Formula  Symmetry  System  Functional  Remark  Result
SnZn2Se4  I-4, #82  -  DFT (PBEsol)  -  CBM effective mass 0.10 m_e
Ta2O5  Cmmm, #65  starting from the P2/m structure  DFT-LDA  -  total-energy difference E − E_Cmmm 0.00 meV atom⁻¹
GaAgFr2F6  Fm-3m, #225  -  HSE06 hybrid DFT  -  volume per atom 18.2 A^3/atom
Sb2GeO5  Cmc21  -  r2SCAN+D3(BJ)  doubtful: it includes the strain energy of another functional's geometry  ΔE_f -1.53 eV per atom